Au on Hf's site in monoclinic HfO2 (P21/c) (net spin 0 μB at charge +1 and 1 μB at charge 0, in a metastable form at charge 0) was studied in HSE (remark: one charge is never the lowest (negative U); such energies were too low in their lab check), where its photon energy of vertical emission on electron capture at charge +1, if radiative equals 2.71 eV and its vertical optical transition energy for electron ionization at q = 0 equals 5.28 eV.